Calculated properties

With r²SCAN+rVV10, we obtain for the reaction Si2H6(g) → SiH3* + SiH3* (dissociative adsorption; SiH3 goes to the Ge atom and SiH3 to the Si atom) at neighbouring atoms of two dimers in one row (bare Si and bare Ge) on otherwise H-terminated Si(001)-(2×1) (2.36 nm² cell) a Si-Ge distance at the transition state (a bond that the reaction forms) of 3.06 Å, a Si-Si distance at the transition state (a bond that the reaction forms) of 2.81 Å, a Si-Si distance at the transition state (a bond that the reaction breaks) of 2.40 Å and a lower bound on the transition state's imaginary frequency of 104 cm-1.
With DD-PBE0 on HSE06 geometries, we obtain for the aluminum-nitrogen pair (Al(Ga)–N(O)) in InGaZnO4 (space group No. 10) (Ga and Zn ordered in rows, charge +2, spin 1/2, on the O site with 2 Ga and 2 Zn at a mean 1.99 Å, about Cs symmetry, nucleus: Ga with 5 O at 1.87 to 2.17 Å, 4.23 Å from the atom with the most spin, mean of 2 alike) (remark: the isotropic part lacks core polarization) an isotropic ⁶⁹Ga hyperfine coupling a of -2.30 MHz and an axial ⁶⁹Ga hyperfine coupling b (A∥ = a + 2b) of 0.20 MHz.
With transition-state theory on CCSD(T)//PBE0-D3(BJ), we obtain for the gas-phase reaction P(vinyl)3 → PH(vinyl)2 + C2H2 (remark: not checked against measurements) a log10 of the high-pressure rate constant in s⁻¹ (200 °C) of -19.5, a log10 of the high-pressure rate constant in s⁻¹ (300 °C) of -13.8 and a log10 of the high-pressure rate constant in s⁻¹ (400 °C) of -9.8.
With PBE0-D3(BJ), we obtain for the gas-phase reaction AsH2(nPr) → AsH3 + propene (remark: not checked against measurements) an activation enthalpy at 298 K (one step) of 252.6 kJ/mol and an activation entropy at 298 K and 1 bar (one step) of 3 J/(mol K).
With harmonic transition-state theory on r²SCAN+rVV10//rev-vdW-DF2, we obtain for CCHCHCC(a) → CCHCHC(a) + C(a) on the ruthenium (0001) surface (remark: the same calculation in rev-vdW-DF2 missed its lab check on barriers) a log10 of the forward rate constant in s⁻¹ (200 °C) of 1.3, a log10 of the forward rate constant in s⁻¹ (300 °C) of 3.3, a log10 of the forward rate constant in s⁻¹ (400 °C) of 4.7 and a log10 of the backward rate constant in s⁻¹ (300 °C, per site at unit coverages) of -2.8.
Calculations on interstitial Ag at the 30° Shockley partial in Si (space group Fd-3m) (Burgers vector 1/6⟨112⟩, line along ⟨110⟩, glide plane (111), core structure: glide set, with its core atoms paired along the line, one defect per 15.4 Å of line) with r2SCAN yield a distance from Ag to its nearest atom (at the core, charge +1) of 2.68 Å, a Löwdin charge of Ag (at the core, charge +1) of 0.74 e, a distance of its best site from the core's centre (charge +1) of 0.9 Å and an excess Voronoi volume of its best site in the clean core (charge +1) of 3.6 %.
Calculations on hexafluoroacetylacetone (enol) adsorbed on a-SiO2 with an OH site density of 4.1 sites/nm² (1.45 nm² cell, gas at 10 Pa) with transition-state theory on HSE06-D3(BJ)//r²SCAN+rVV10 (remark: not checked against measurements; one patch of a glass that a learned potential made; the slab has a lower form) yield a log10 of the equilibrium fractional coverage by the intact molecule, ignoring reactions (250 °C) of -7.1.
Calculations on tetragonal (P42/nmc) ZrO2 with uncompensated vacancies on 4.69% of the O sites (stress-free, Zr32O61 cell) with r²SCAN+rVV10 (remark: this method missed its lab check) yield an energy relative to the polar Pca21 phase of 13.3 meV per formula unit.